First-principles data

Crystal, Space group, Theory, Atomic volume [Å3/atom]
Ti9C4, "P31m, no. 157", r2SCAN, 14
YPd2O4, "I41/a, no. 88", r2SCAN, 12
ordered CaTe0.125S0.875, "Fm-3m, no. 225", r2SCAN, 24
BeZnGa4SnGeP8, Pmn21, r2SCAN, 20